hydroxylated monoclinic HfO2(-111) (2.3 terminal OH and 2.3 bridging OH per nm²) with adsorbed SiI4 (coverage 0.76 per nm², intact) was studied in r²SCAN+rVV10 (remark: partly dissociated, with a bond stretched by over 18%; at best metastable, as a reacted form is lower in r2SCAN+rVV10), where its shortest bond from adsorbate I to surface Hf equals 3.10 Å, its shortest bond from adsorbate Si to surface O equals 1.69 Å and its largest change in I-Si bond length on adsorption equals 0.491 Å.

A Cl atom (in Cl3MoO; bonded to Mo, and to Al of the surface; Cl-Mo 2.52 Å, Cl-surface Al 2.44 Å) of reacted MoOCl4 (split into Cl3MoO (on Al and Ni) and Cl (on Al and Ni)) on bare NiAl(110) (coverage 1.08 per nm²) was studied in PBEsol ΔSCF on r²SCAN+rVV10 geometries (remark: its lab check passed, but had no case like this; other products may be lower), where its core-level Cl 2p3/2 binding energy (from the Fermi level, calibrated to one measured line) equals 198.60 eV.